DFT results

crystal, space group, case, functional, largest site-to-site difference in iridium-193 isomer shift [mm/s]
monoclinic Co4NiIr5, P2/c, element: Ir, r²SCAN, 0.26